{"formula": "the Σ3 (111)[1-10] symmetric tilt grain boundary in bcc W", "xc": "RPBE", "remark": "not checked against measurements", "W_sep [J/m^2]": 4.44}
{"formula": "Σ49 (853)[-111] symmetric tilt grain boundary in bcc Mo", "xc": "r²SCAN", "remark": "not checked against measurements", "W_sep [J/m^2]": 4.53}
{"formula": "(301) symmetric tilt boundary about the [010] axis in rutile-phase TiO2", "xc": "r²SCAN", "remark": "not checked against measurements; may depend on the cell's size", "W_sep [J/m^2]": 2.08}
{"formula": "(221) twin boundary in the monoclinic phase of HfO2", "xc": "HSE06", "remark": "not checked against measurements", "W_sep [J/m^2]": 1.55}
{"formula": "the Σ17 (223)[1-10] symmetric tilt grain boundary in fcc Cu", "xc": "GGA-PBEsol", "remark": "not checked against measurements; may depend on the cell's size", "W_sep [J/m^2]": 2.92}
{"formula": "Σ79 (11 1 6)[11-2] symmetric tilt grain boundary in bcc Ta", "xc": "r²SCAN", "remark": "not checked against measurements", "W_sep [J/m^2]": 3.97}
{"formula": "N at 3.5 atoms per nm² sandwiched between hcp Ru(0001) leads", "case": "listed from the bottom up, close-packed rows parallel", "xc": "RPBE", "remark": "the same calculation in r2SCAN missed its lab check; an idealized interface", "separation energy per unit area at the weakest plane [J/m^2]": 3.41}
{"formula": "[1-210]-tilt (30-34) symmetric grain boundary in hexagonal close-packed osmium", "xc": "RPBE", "remark": "not checked against measurements", "W_sep [J/m^2]": 4.66}
{"formula": "asymmetric Σ3 (77-5)/(-1 -1 11) [1-10] tilt boundary in diamond-cubic silicon", "xc": "r²SCAN", "remark": "not checked against measurements; a lower structure may exist; may not be converged; may depend on the cell's size", "W_sep [J/m^2]": 2.46}
{"formula": "Σ19 symmetric tilt boundary with boundary plane (532) and tilt axis [-111] in CsCl-type RuAl", "xc": "RPBE", "remark": "not checked against measurements; may depend on the cell's size", "W_sep [J/m^2]": 3.36}
{"formula": "Σ77 (645)[11-2] symmetric tilt grain boundary in fcc Rh", "xc": "GGA-PBEsol", "remark": "not checked against measurements", "W_sep [J/m^2]": 3.97}
{"formula": "the Σ57 (227)[1-10] symmetric tilt grain boundary in CsCl-type NiAl", "xc": "GGA-PBEsol", "remark": "not checked against measurements", "W_sep [J/m^2]": 3.68}
{"formula": "Σ37 (750)[001] symmetric tilt grain boundary in fcc Al", "xc": "r²SCAN", "remark": "not checked against measurements", "W_sep [J/m^2]": 1.75}
{"formula": "fcc Ir(001)/C (6.8 atoms/nm²)/fcc Ir(001) interface", "case": "listed from the bottom up, close-packed rows parallel", "xc": "RPBE", "remark": "the same calculation in r2SCAN missed its lab check; an idealized interface", "separation energy per unit area at the weakest plane [J/m^2]": 3.52}
{"formula": "junction of two C54 TiSi2(001) slabs with an interlayer of 11.9 nitrogen atoms per nm²", "case": "listed from the bottom up, close-packed rows parallel, with a the shortest axis and c the longest", "xc": "r²SCAN", "remark": "this method missed its lab check; an idealized interface; the parted faces rebuild", "separation energy per unit area at the weakest plane [J/m^2]": 1.59}
{"formula": "CsCl-type RhAl containing a Σ17 (223)[1-10] symmetric tilt boundary", "xc": "r²SCAN", "remark": "not checked against measurements", "W_sep [J/m^2]": 3.19}